DFT results

Task: estimate the r²SCAN result for the neutral point defect V_Zr in In2Ir3Zr2 (space group R-3m, rhombohedral) (28-atom simulation cell, with respect to the elemental phases).
Answer: E_form 4.26 eV

Task: estimate the optB86b-vdW result for the neutral point defect Al_Zn (next to 3 Al and 9 Zn) in Al3Zn4 (space group P63/m, hexagonal) (in the aluminum-rich limit, using a cell of 28 atoms) (remark: doubtful: it includes the strain energy of another functional's geometry).
Answer: E_form 0.22 eV

Task: estimate the PET-MAD-S 1.6 (machine-learned potential) result for the neutral point defect He_i in D019 Al3Ti (in the aluminum-rich limit, using a cell of 48 atoms).
Answer: E_form 3.33 eV

Q: What does optB86b-vdW give for the neutral point defect V_O (next to 1 Ca and 3 In) in InCaO2Cl (space group C2/m, monoclinic) (30-atom simulation cell, with respect to the elemental phases) (remark: doubtful: it includes the strain energy of another functional's geometry)?
A: The E_form is 4.15 eV.

Task: estimate the HSE06 result for a neutral Cl-on-Tc antisite in TcCl3 (space group C2/m) (32-atom cell, Cl-rich) (remark: doubtful: it includes the strain energy of another functional's geometry).
Answer: E_form 2.33 eV

Task: estimate the PET-OMat-S (machine-learned potential) result for a neutral Ru vacancy in Ti3MoRuCo (space group P4mm) (24-atom cell, from the pure elements).
Answer: E_form 2.88 eV

Q: What does mBEEF give for the neutral point defect V_N (site 3 of 6) in NbTi4ZrN6 (space group P3m1, trigonal) (48-atom simulation cell, with respect to the elemental phases) (remark: doubtful: it includes the strain energy of another functional's geometry)?
A: The E_form is 2.74 eV.

Q: What does HSE06 give for a neutral Nb-on-Ge antisite in Nb4AlGeC2 (space group P-6m2) (32-atom cell, from the pure elements) (remark: doubtful: it includes the strain energy of another functional's geometry)?
A: The E_form is 1.74 eV.